According to PBEsol+D3(BJ), CsLiS in P-6m2 has a bulk modulus B0 of 30 GPa. According to WC, ZrTi in No. 164 (superlattice, 2/2 stacking) has a density of states within about 0.4 eV of the Fermi energy of 1.296 states/eV per atom. According to PBEsol, Pd3Se2 in R32 has a density of states within about 0.4 eV of the Fermi energy of 0.370 states/eV per atom and a maximum phonon frequency at Γ (simulation cell) of 223.1 cm-1. According to SOGGA, D03 Ta3W in No. 225 has a cell volume per atom of 17 Å3/atom.